DFT results

K₄IBrCl₂F₄ [Amm2], -4.5% biaxial strain in the (001) plane by hybrid DFT (HSE06) -> theoretical minimum direct band gap 3.252 eV
K₂GaH₅ [P4/mmm] by PBEsol+D3(BJ) (remark: without LO-TO splitting) -> highest optical phonon frequency at Γ 1484 cm^-1